DFT results

formula, space group, system, method, remark, result
Hf4Ta3NbN4, I4mm, -, MACE-MPA-0 (machine-learned potential), -, Hill shear modulus 110.6 GPa; isotropic Young's modulus in the Voigt–Reuss–Hill (VRH) scheme 290.0 GPa; highest Γ-point phonon frequency of the simulation cell 551.9 1/cm; alloy formation enthalpy from the P4/nmm parent compounds HfNbN and HfTaN 0.556 meV atom⁻¹; Poisson's ratio (Voigt–Reuss–Hill average) 0.312; longitudinal sound speed in the polycrystalline material 5.374 km/s
Zn₃Hg₂Se₄Te (010), "Imm2, no. 44", 4.2 Å thick, HSE06, -, E_vac − E_VBM 5.27 eV
TiWSi₃C₅, "P3m1, no. 156", "neutral Va_C (next to 1 Si and 3 Ti), supercell of 40 atoms", r2SCAN+SOC, -, density of states N(E) averaged over approximately EF ± 0.4 eV 0.308 states/eV per atom
SrTlSCl, R3m, -, mBJ, -, calculated largest energy gap near the Fermi level 3.748 eV; calculated HOMO-LUMO gap 3.748 eV
chalcopyrite AgGaS2, I-42d, "Se substituting for Ag, 1 in 8", r2SCAN, -, total spin magnetic moment of the cell 0.998 μ_B; maximum local spin moment 0.413 μ_B
Ni₄Pt₃Co₂Fe₃, "Pm, no. 6", "neutral Va_Pt (next to 3 Co, 4 Fe, 1 Ni and 4 Pt), 24-atom supercell, elemental reference states", HSE06, doubtful: it includes the strain energy of another functional's geometry, defect formation enthalpy ΔHf 1.63 eV
Ag₂Au₆Mn (001), "C2/m, no. 12", 16.4 Å thick, HSE06, -, WF 4.06 eV
Sc4ZrN5, Immm, -, PET-MAD-S 1.6 (machine-learned potential), without LO-TO splitting, highest Γ-point phonon frequency 581 1/cm
La₅As₄Bi, "R3̄m, no. 166", -, N12, -, density of states N(E) averaged over approximately EF ± 0.2 eV 0.188 states/eV per atom
Al₅In₃P₆Sb₂, "Cm, no. 8", "neutral Va_Al (site 5 of 5), 48-atom supercell, elemental reference states", WC, doubtful: it includes the strain energy of another functional's geometry, defect formation enthalpy ΔHf 4.32 eV
Pd₂AsTe, "P2₁/c, no. 14", -, PBEsol, -, mean atomic volume 19.0 Å3/atom
Zn₂CdSTe₂ (100), "I4̄m2, no. 119", 8.4 Å thick, HISS, -, calculated VBM–CBM gap 2.40 eV